Simulation summary

Compound	Symmetry	Method	net magnetization [μB per atom]
CaTe2O5	P42/nbc	r2SCAN meta-GGA	0.0
cubic RbWO3	No. 221	r²SCAN+rVV10	0.0